{"compound": "Ti diffusion along the (11-22)[1-100] symmetric tilt grain boundary in hcp Ru", "method": "RPBE", "remark": "the same calculation in r2SCAN missed its lab check", "energy difference between substitutional Ti and the most stable state of Ti there [eV]": 0.00, "energy of the Ti_Ru–V_Ru pair relative to the most stable Ti state there [eV]": 1.99}
{"compound": "baddeleyite-type HfO2", "system": "tin-on-hafnium substitution complexed with a tungsten-on-hafnium substitution, charge -1, spin 1/2, about C1 symmetry, nucleus: W with 7 O at 2.03 to 2.18 Å, part of the defect and with the most spin", "method": "DD-PBE0 on HSE06 geometries", "remark": "this charge is never the stable one; may be spin-contaminated", "integrated spin magnetization in the atom's Voronoi volume [electrons]": 1.441}
{"compound": "GaAs", "system": "sulfur-on-arsenic substitution complexed with a gallium vacancy, energetically preferred configuration in each charge state", "method": "DFT-r2SCAN", "remark": "the spin is unsure", "(0/-) CTL above the VBM [eV]": 0.14, "pressure coefficient of the energy separation from the VBM up to the (0/-1) level [meV/GPa]": -9, "pressure coefficient of EC − ε(0/-1) [meV/GPa]": 120}
{"compound": "pristine Pt(111)", "system": "ordered monolayer of the carboxylic acid C5H10O2 (R-COOH → RCOO* + ½ H2, R = butyl), molecular coverage 5 nm⁻², 1 per periodic cell", "method": "BEEF-vdW on rev-vdW-DF2 geometries", "remark": "not checked against measurements", "reaction energy per molecule relative to the uncoated surface and gas-phase molecules (negative = favorable) [eV]": -0.14, "work function Φ of the uncoated substrate [eV]": 5.92}
{"compound": "Si", "system": "substitutional platinum complexed with substitutional tin, charge -1, spin 1/2, about C1 symmetry, nucleus: Si with 4 Si at 2.36 Å, 5.9 Å from the atom with the most spin, mean of 2 alike", "method": "DD-PBE0 on HSE06 geometries", "remark": "sensitive to the k-mesh", "integrated spin magnetization in the atom's Voronoi volume [electrons]": 0.032}
{"compound": "a free-standing (100) film of 6 cation layers cut from polar orthorhombic (Pca21) Hf0.5Zr0.5O2", "system": "polar axis c, Hf and Zr in alternate planes, 1×2 cell, bare, doped with 1 Zn for Hf and 1 O vacancy per 51 Å² cell, dopants in the middle layers", "method": "one-shot HSE06 on r2SCAN+rVV10 orbitals and geometries", "remark": "not checked against measurements; the doped film is only metastable; includes a rearrangement of a face", "Zn solution energy with wurtzite ZnO as source and monoclinic HfO2 as sink [eV per Zn]": 1.423}
{"compound": "gas-phase reaction Mo(NH2)F5 + NH3 → Mo(NH2)2F4 + HF", "method": "ωB97M-V//ωB97X-D3(BJ)", "remark": "this method missed its lab check on transition metals' reaction enthalpies", "ΔH_rxn at 298 K [kJ mol⁻¹]": 25.7, "free enthalpy of reaction ΔrG at 100 °C and 1 bar [kJ mol⁻¹]": 30.6, "free enthalpy of reaction ΔrG at 200 °C and 1 bar [kJ mol⁻¹]": 31.6, "free enthalpy of reaction ΔrG at 300 °C and 1 bar [kJ mol⁻¹]": 32.5, "free enthalpy of reaction ΔrG at 400 °C and 1 bar [kJ mol⁻¹]": 33.2}
{"compound": "amorphous indium zinc oxide with an atomic In:Zn ratio of 1:2", "system": "O atom (bonded to 1 In and 3 Zn; 3.16 Å from the defect) at an O vacancy (charge +2; the missing O was bonded to 5 Zn; nearest metals Zn at 2.0 Å, Zn at 2.1 Å, Zn at 2.1 Å, Zn at 2.5 Å and Zn at 2.5 Å)", "method": "HSE06 on r2SCAN geometries", "remark": "such values missed their lab check; a learned potential made the glass; includes a lasting rearrangement of the glass", "C_Q (e²qQ/h) of ¹⁷O [MHz]": 2.45}
{"compound": "bilayer of H-MoSTe (Te-Mo-S from the bottom) on MoSe2 midway between AbA BcB and AbA CaC stacking", "system": "site letters run upward, cations lowercase and anions uppercase, layers constrained to equal in-plane lattice constants", "method": "DFT (LDA)", "remark": "not checked against measurements", "ΔE relative to AbA BcB stacking [meV per unit cell]": 13.43, "interlayer gap Δz between the interfacial atomic planes [Å]": 3.406, "potential step ΔV (upper minus lower vacuum) [mV]": -1267.4}
{"compound": "β-phase Si3N4 (0001) surface functionalized with NH2 at 6.0 groups/nm² and NH at 6.0 groups/nm²", "system": "etch step (*N)2(*NH)SiF + HCl(g) + NH3(g) → (*N)2SiClF···*NH2 + NH3(g) (HCl adding across the Si-N back bond (to *NH), with NH3 as the proton's relay), in-plane cell area of 1.50 nm²", "method": "r2SCAN+rVV10", "remark": "not checked against measurements; a proton is already shared or passed in the adsorbed state", "E_coads (both molecules before reaction, negative when bound) [eV]": -1.74}
{"compound": "amorphous 1:1:2 indium-gallium-zinc oxide", "system": "H atom (neighbours Zn at 1.80 Å (which has 3 O), In at 1.87 Å (5 O), In at 2.38 Å (4 O); nearest O at 2.63 and 2.75 Å) at an O vacancy holding one H (charge 0; as H on metal; the missing O was bonded to 3 In and 1 Zn; nearest metals Zn at 1.9 Å, In at 2.0 Å, In at 2.3 Å, In at 2.6 Å and Zn at 3.7 Å)", "method": "LAK on r2SCAN geometries", "remark": "not checked against measurements; a learned potential made the glass; it may ionize in a larger cell; this form is never the stable one in HSE06", "isotropic ¹H HFCC [MHz]": 57.1, "¹H hyperfine coupling tensor principal component (smallest in magnitude) [MHz]": 48.9, "intermediate-magnitude principal value of the ¹H hyperfine tensor [MHz]": 50.0, "¹H A-tensor principal value (largest by absolute value) [MHz]": 72.5}
{"compound": "aqueous [Cr(C4H3O6)(H2O)3]", "system": "octahedral, quartet, ligand bound by 1 alcohol O and 2 carboxyl O, protonated at alcohol O; ligand, in any protonation state: L-tartrate", "method": "ωB97M-V/SMD//B3LYP-D4 with 12 explicit outer waters", "total IAO charge of the explicit outer hydration shell [e]": 0.18}
{"compound": "monoclinic Ga2O3", "system": "iron-on-gallium substitution complexed with a tin-on-gallium substitution, charge +1, spin 5/2, on the Ga site with 6 O at a mean 2.00 Å and the Ga site with 6 O at a mean 2.00 Å, about C1 symmetry, nucleus: Sn with 6 O at 2.01 to 2.10 Å, part of the defect, 3.19 Å from the atom with the most spin", "method": "r2SCAN on HSE06 geometries", "remark": "the isotropic part lacks core polarization", "a_iso(¹¹⁹Sn) [MHz]": 2.25, "¹¹⁹Sn dipolar hyperfine coupling T (A∥ = a_iso + 2T) [MHz]": -0.76}
{"compound": "reaction Rh(MeCp)(chd)(g) + 15/2 H2(g) → Rh(s) + C6H6(g) + 6 CH4(g)", "system": "chd: 1,3-cyclohexadiene", "method": "ωB97M-V with measured sublimation enthalpies", "remark": "this method missed its lab check", "298 K reaction enthalpy [eV]": -6.63}
{"compound": "3C-SiC", "space_group": "F-43m", "system": "Pt on Si's site, net spin 2 μB at charge 0 and 3 μB at charge -1", "method": "DD-r2SCAN", "remark": "the spin is unsure; such values missed their lab check", "PL band width W(0 K) for electron capture by the 0 state [eV]": 0.36}
{"compound": "the gas-phase dissociative ionization e⁻ + Sn(iPr)(NMe2)2 → Sn(iPr)(NMe2) + NMe2⁺ (rearranged) + 2 e⁻", "method": "ωB97M-V//ωB97X-D3(BJ)", "remark": "not checked against measurements", "thermochemical reaction threshold ΔE(0 K) [eV]": 6.86}